Computed values

amorphous Ga2O3, Ga atom (with a share of the trapped electrons; neighbours O at 1.99, 2.02, 2.13 and 2.26 Å; nearest metal Ga at 2.45 Å; 1.45 Å from the defect) at an O vacancy (charge 0; the missing O was bonded to 3 Ga; nearest metals Ga at 1.4 Å, Ga at 1.5 Å, Ga at 2.3 Å, Ga at 3.2 Å and Ga at 3.6 Å) | HSE06 ΔSCF on r2SCAN geometries (remark: not checked against measurements; a learned potential made the glass) | Ga 2p chemical shift in binding energy, referenced to the average of all Ga sites in the defect-free film -0.65 eV
a-Ga-Zn-O (cation ratio Ga:Zn = 1:1), Ga atom (with a share of the trapped electrons; neighbours O at 1.86, 1.87 and 2.01 Å; nearest metal Ga at 2.38 Å; 4.33 Å from the defect) at an O vacancy holding one H (charge -1; as H on metal; the missing O was bonded to 3 Ga; nearest metals Ga at 1.8 Å, Ga at 1.9 Å, Ga at 2.3 Å, Zn at 3.1 Å and Zn at 3.2 Å) | LAK ΔSCF on r2SCAN geometries (remark: not checked against measurements; a learned potential made the glass; metals trap two of the electrons, and in HSE06 such forms are almost never as stable as charge +1; without the cell's charged background, about 0.2 eV higher per unit of positive charge) | Ga 2p chemical shift in binding energy, referenced to the average of all Ga sites in the defect-free film -0.39 eV
amorphous InGaZnO4 (cooled at 270 K/ps), Ga atom (neighbours O at 1.92, 1.93, 2.01, 2.15 and 2.33 Å; H at 1.67 Å; nearest metal Ga at 2.83 Å; 1.67 Å from the defect) at an O vacancy holding one H (charge +1; as H on metal; the missing O was bonded to 1 In, 1 Ga and 2 Zn; nearest metals Ga at 1.9 Å, In at 2.2 Å, Zn at 2.3 Å, Zn at 2.5 Å and Zn at 3.6 Å) | HSE06 ΔSCF on r2SCAN geometries (remark: not checked against measurements; a learned potential made the glass; includes a lasting rearrangement of the glass; without the cell's charged background, about 0.2 eV higher per unit of positive charge) | Ga 2p chemical shift in binding energy, referenced to the average of all Ga sites in the defect-free film -0.17 eV
amorphous In-Ga-Zn-O (In:Ga:Zn = 2:1:1), Ga atom (neighbours O at 1.81, 1.90 and 1.96 Å; H at 1.62 Å; nearest metal In at 2.99 Å; 1.62 Å from the defect) at an O vacancy holding one H (charge +1; as H on metal; the missing O was bonded to 1 In and 2 Ga; nearest metals Ga at 1.8 Å, In at 2.0 Å, Ga at 2.7 Å, Zn at 3.2 Å and In at 3.3 Å) | r2SCAN ΔSCF (remark: not checked against measurements; a learned potential made the glass; without the cell's charged background, about 0.2 eV higher per unit of positive charge) | Ga 2p chemical shift in binding energy, referenced to the average of all Ga sites in the defect-free film 0.31 eV